Compound & Symmetry & Case & experiment & Theory & Result \\
\hline
Ti2RhCo5 & I4/mmm & neutral Rh vacancy (VRh), 32 atoms per supercell & - & N12 & density of states within about 0.4 eV of the Fermi level 1.356 states/eV per atom; spin polarisation near the Fermi level -28.83 %; net spin moment of the cell 12.72 μB; largest spin moment on one atom 0.830 μB \\
W2Sn2S7Se & Cm & - & - & r2SCAN & lattice constant a 12.92 Å; lattice constant b 6.877 Å; lattice constant c 7.580 Å \\
Na2NiO2 & Cmc2_1 & - & - & PBEsol+DMFT & largest lasting moment of a d shell in the paramagnet 1.813 μB; largest instantaneous moment of a d shell 1.887 μB \\
Bi2S3 & P-1 & neutral S vacancy (VS) (5-fold site), 30 atoms per supercell & undoped Bi2S3 (phase not stated): band gap = 1.3 eV (direct, approximate) & TASK & calculated widest gap near the Fermi level 0.906 eV; calculated gap between filled and empty levels 0.906 eV \\
TaCo6Si6 & P6/mmm & - & - & r2SCAN & volume 11.5 Å³ per atom \\
Ta2Nb3C2N3 & P3m1 & - & - & HSE06 & density of states within about 0.4 eV of the Fermi level 0.352 states/eV per atom \\
WNbPt2 & C2/m & - & - & SCAN & density of states within about 0.4 eV of the Fermi level 0.613 states/eV per atom \\
La3Al4Si6 & P-3m1 & Ba substituting for La (6-fold site), 1 in 12 & - & PBEsol & density of states within about 0.4 eV of the Fermi level 0.342 states/eV per atom \\